Calculated properties

Ca2CuO3 (Immm), Zr substituting for Cu, 11.1% Zr | HSE06 hybrid DFT (remark: doubtful: the cell isn't fully relaxed) | density of states within about 0.4 eV of the Fermi energy: 0.162 states/eV per atom
Pt2CuAl (I4/mmm, no. 139), (100)-oriented surface, film thickness 8.0 Å | SOGGA | density of states within about 0.2 eV of the Fermi energy: 0.451 states/eV per atom
MgHgTe2 (Pmn21, no. 31) | WC | effective mass of electrons: 0.09 m₀
HfTe2Cl2 (C2/m, no. 12), (001)-oriented surface, film thickness 12.9 Å | r2SCAN meta-GGA | calculated E_gap: 0.61 eV
Ca2RhPt3Si4 (C222, no. 21), germanium substitutional on silicon (site 3 of 3), 1 out of 12 | r2SCAN meta-GGA | density of states within about 0.4 eV of the Fermi energy: 0.365 states/eV per atom
Sr6TiMnSn2O14 (Amm2, no. 38) | r2SCAN meta-GGA | E_f: -2.80 eV per atom
Tl3AlGa2Se4Te2 (Cm) | rVV10 | ΔH_mix relative to Tl3Ga3Se4Te2 (Cm) and Tl3Al3Se4Te2 (Cm): 1.369 meV/atom
BaSr2Pd2 (Cmc21, no. 36), (100)-oriented surface, film thickness 4.5 Å | vdW-DF3-opt2 | density of states within about 0.2 eV of the Fermi energy: 0.763 states/eV per atom
spinel Lu2FeS4, gold substitutional on iron, 1 out of 4 | DFT (PBEsol) | density of states within about 0.4 eV of the Fermi energy: 0.375 states/eV per atom | spin polarization P close to the Fermi level: -87.87 % | total spin magnetic moment of the cell: 13 μB | maximum site-projected spin moment: 3.355 μB
Rb3WO3F3 (R3, no. 146), nitrogen substitutional on oxygen, 1 out of 9 | r2SCAN meta-GGA | total spin magnetic moment of the cell: 1 μB
TaAs (P63/mmc), (10-10) surface, 8.7 Å film | r2SCAN meta-GGA | specific surface energy: 1.58 J/m2
Au3CuIn, (100) film, about 8 Å thick (on the ordered crystal's own axes), with Ag for the outermost In | DFT (PBEsol) | calculated E_gap: 0.00 eV
YPd2Cu (Fmmm, no. 69) | DFT (PBEsol) | density of states within about 0.4 eV of the Fermi energy: 0.306 states/eV per atom
Cs2NH5 (Cm), (010) surface, 6.6 Å film | BLYP+D3(BJ) | specific surface energy: 0.30 J/m2
Ag8Zn2Ga, thin (001)-oriented layer, thickness t ≈ 12 Å (ordered-cell indices) | OFR2 | density of states within about 0.2 eV of the Fermi energy: 0.358 states/eV per atom
stannite Cu2HgGeTe4 (I-42m, no. 121), zinc substitutional on mercury, 1 out of 4 | rev-vdW-DF2 (remark: doubtful: it includes the strain energy of another functional's geometry) | ΔE_sub: -0.57 eV
Ti3Ni13 (P-6m2, no. 187), vanadium substitutional on titanium (site 1 of 2), 16.7% V doping | DFT (PBEsol) | cell parameter a: 4.993 angstrom | c: 8.139 angstrom | average distance from the dopant site to its 12 nearest neighbors: 2.486 angstrom | ΔV_atom/V_atom: -0.676 %
UReB4 (Cmmm, no. 65), hafnium substitutional on uranium, 1 out of 4 | LDA+SOC | density of states within about 0.4 eV of the Fermi energy: 0.554 states/eV per atom
Cs2PbCl2At2 (I4/mmm, no. 139), neutral hydrogen in an interstitial position, supercell of 35 atoms | EV93 (remark: doubtful: differences from other cells or methods may come from unequal k-meshes, smearings or other settings) | maximum site-projected spin moment: 0.337 μB
Na5InO4 (Pmmn), (001) surface, 10.9 Å film | r2SCAN meta-GGA | specific surface energy: 0.83 J/m2
HfPTe (C2/m, no. 12), neutral tellurium vacancy, supercell of 30 atoms | r2SCAN meta-GGA | density of states within about 0.4 eV of the Fermi energy: 0.180 states/eV per atom
YPt2Sn, (10-10) film, about 12 Å thick, with Au for the outermost Pt | HSE06 hybrid DFT | electron work function: 3.62 eV
FePt5 (P4/mmm, no. 123), (110)-oriented surface, film thickness 3.9 Å | DFT (PBEsol) | average distance from each atom to its closest neighbor: 2.625 angstrom | geometric slab thickness excluding atomic radii: 1.898 angstrom | shortest interatomic contact: 2.546 angstrom
CdSnSb2 (I-42d, no. 122) | r2SCAN meta-GGA | ρ_calc: 5.631 g/cm3 | average distance from each atom to its closest neighbor: 2.830 angstrom | cell parameter a: 6.567 angstrom | c: 12.98 angstrom | average distance d_avg from Sb to the 4 nearest atoms: 2.833 angstrom